Computed values

Formula  Case  Theory  Remark  Adsorption energy before reaction (negative if bound) [eV]  Reaction energy (from the separated reactants to the product) [eV]
SiO2(101) (α-cristobalite) with 4.9 F nm⁻²  etch step (*O)2SiF2 + Cl(g) → (*O)SiClF2 + *O• (Cl• breaking the Si-O back bond, from the Si side; once the site has reacted with 1 HF), in-plane supercell area: 1.63 nm2  HSE06-D3(BJ)//r2SCAN+rVV10 with a CCSD(T) cluster correction  not checked against measurements; without the halogen atom's spin-orbit coupling  -0.12  1.24